DFT results

Compound	System	Functional	Change in MoF height from 0 to 158.82 fs [Å]	Change in MoF height from 0 to 211.13 fs [Å]	Change in MoF height from 0 to 279.78 fs [Å]
F-modified Mo(110) (7.2 F nm⁻² added to the bare surface)	recoil ejection of MoF from the surface, kick along the outward normal to the group MoF as a whole with ligands that it shared with its neighbours, which has 10 Mo-Mo, 1 Mo-F and 2 F-Mo bonds to the surface and whose Mo lies 1.40 Å below the highest atom, 0.84 nm² cell at 0 K, one trajectory after a recoil of 9.206 eV	r2SCAN molecular dynamics	3.51	4.02	4.52